| crystal | symmetry | functional | volume [Å³ per atom] |
|---|---|---|---|
| Y4InN5 | R-3m, rhombohedral | r2SCAN | 14.2 |